With DSH, we obtain for H8N2ClF [F-43m] a calculated bandgap of 9.43 eV.